formula, space group, theory, V/N [Å3/atom]
Hf2TiCoV4Ge4, "Amm2, orthorhombic", HSE06, 15.4